First-principles data

* tetragonal Y₂Ga₂AlN₅ in I4̄m2: PET-OMAD-S (machine-learned potential) V/N 14 Å³ per atom
* monoclinic HfGeSi₄O₁₂ in C2: GGA-PBEsol theoretical energy gap 4.6 eV